{"formula": "tetragonal CrPd6Te2", "sg": "No. 107", "xc": "r²SCAN", "net moment [μB/atom]": 0.00}
{"formula": "monoclinic Ag2NiMnO4", "sg": "No. 13", "xc": "r²SCAN+U", "density [g/cm³]": 6.93, "energy above competing phases [meV/atom]": -63}
{"formula": "tetragonal Ta5Ge3", "sg": "No. 140", "xc": "r²SCAN", "density [g/cm³]": 14.12, "energy above competing phases [meV/atom]": -52, "cohesive energy [eV/atom]": 6.85, "states at Fermi level [per eV per atom]": 0.38}
{"formula": "rhombohedral In2SnBr6", "sg": "No. 146", "xc": "r²SCAN+rVV10", "volume [Å³/atom]": 32.4}
{"formula": "hexagonal Bi2Ge3O9", "sg": "No. 176", "case": "ion: Li, by: interstitial, directions: 1", "xc": "r²SCAN (on a learned potential's structures, which DFT didn't relax again where its forces were small, with any size correction from that potential's own relaxations)", "migration barrier for interstitial Li along the easiest path [eV]": 0.796}
{"formula": "tetragonal BaAu2O4", "sg": "No. 88", "xc": "r²SCAN, of the electrons alone, at long wavelengths", "birefringence": 0.353, "refractive index": 2.416}
{"formula": "orthorhombic BaZn2O3", "sg": "No. 71", "xc": "r²SCAN+U, scaled to measurement", "energy of Mn²⁺'s emission from r2SCAN+U [eV]": 1.66}
{"formula": "tetragonal Hf4NbC4", "sg": "No. 87", "xc": "r²SCAN", "energy of formation [eV/atom]": -0.91}